We ran r2SCAN on the Ba2LaRuO6 (001) surface (C2/m) (terminated by half a plane of La, with O beneath) and found that its surface energy γ is 1.2 J/m².
We ran r2SCAN on the ThCr2Si2-type BaRu2As2 (101) surface (terminated by half a plane of Ba, with Ru beneath) and found that its surface energy γ is 1.4 J/m².
When the Cd3Tl2Sb3 (20-1) surface (C2/m) (Tl-terminated, with Cd beneath) is calculated with r2SCAN+rVV10, the surface energy γ is 0.5 J/m².
We ran r2SCAN on the HfAu (100) surface (P4/nmm) (terminated by half a plane of HfAu, with HfAu beneath) and found that its surface energy γ is 2.1 J/m².
When the MnFeGa (110) surface (I4mm) (MnFeGa-terminated, with MnFeGa beneath) is calculated with r2SCAN, the surface energy γ is 1.5 J/m².
We ran r2SCAN on the Ti6N (0001) surface (P-31m) (terminated by 3 Ti, with N beneath) and found that its surface energy γ is 2.4 J/m².
When the Ca2Al(SO4)2ClF2·4H2O (101) surface (I4/m) (terminated by half a plane of Cl, with H beneath) is calculated with r2SCAN, the surface energy γ is 0.4 J/m².
When the LaOS (100) surface (Cmce) (terminated by half a plane of S, with La beneath) is calculated with r2SCAN, the surface energy γ is 0.7 J/m².
When the MnAl3 (112) surface (I4/mmm) (MnAl3-terminated, with MnAl3 beneath) is calculated with r2SCAN, the surface energy γ is 0.9 J/m².
When the SrLa2Ta2N6 (001) surface (I4/mmm) (N-terminated, with La beneath) is calculated with r2SCAN, the surface energy γ is 1.0 J/m².
We ran r2SCAN on the orthorhombic FeB4 (100) surface (terminated by half a plane of B, with B beneath) and found that its surface energy γ is 2.3 J/m².
We ran r2SCAN on the Au2PdIn (111) surface (P4/mmm) (Au2PdIn-terminated, with Au2PdIn beneath) and found that its surface energy γ is 0.8 J/m².
When the Y2Cu2O5 (100) surface (Pnma) (CuO2-terminated, with CuO2 and Y4O2 beneath) is calculated with r2SCAN, the surface energy γ is 0.8 J/m².
When the (100) surface of Cu2Mn3O8 (C2/m) (ending in Cu over 2 O) is calculated with r2SCAN+U, the surface energy γ is 0.6 J/m².
We ran r2SCAN+rVV10 on the Ba3Al2S6 (11-1) surface (C2/c) (BaS-terminated, with S beneath) and found that its surface energy γ is 0.5 J/m².
We ran r2SCAN on the alpha-ThSi2-type LaSi2 (101) surface (La-terminated, with Si beneath) and found that its surface energy γ is 1.0 J/m².
We ran r2SCAN on the (001) surface of NaMgAs (P4/nmm) (ending in Na over As) and found that its surface energy γ is 0.3 J/m².
When the 9R-CsNiF3 (10-11) surface (terminated by half a plane of CsF, with Cs beneath) is calculated with r2SCAN+U, the surface energy γ is 0.3 J/m².
When the Ba2SrRuO6 (100) surface (I4/m) (O-terminated, with O and Ba2SrRuO2 beneath) is calculated with r2SCAN, the surface energy γ is 0.7 J/m².
We ran r2SCAN on the (31-42) surface of Sr6YGa(BO3)6 (R-3) (ending in Sr (out of Sr3B3O4) over O, half a plane of O, half a plane of O, Sr2B3O4 (out of Sr3B3O4) and 2 O) and found that its surface energy γ is 1.2 J/m².
We ran r2SCAN on the BaCaAu3 (131) surface (Cmcm) (terminated by 2 Au, with CaAu beneath) and found that its surface energy γ is 0.6 J/m².
We ran r2SCAN on the (110) surface of fluorite-type PtGa2 (Fm-3m) (ending in half a plane of PtGa2 over PtGa2) and found that its surface energy γ is 1.1 J/m².
We ran r2SCAN on the SrAlSi (0001) surface (P-6m2) (terminated by half a plane of Sr, with AlSi beneath) and found that its surface energy γ is 1.0 J/m².
We ran r2SCAN on the Y3Pd2Si3 (010) surface (Cmcm) (terminated by 2 Y, with 2 Si beneath) and found that its surface energy γ is 1.1 J/m².